Calculated properties

CaNiSi<sub>2</sub> (space group P6<sub>3</sub>/mmc), (11-20) surface, 9.6-Å-thick slab; DFT-PBEsol; theoretical VBM–CBM gap 0.00 eV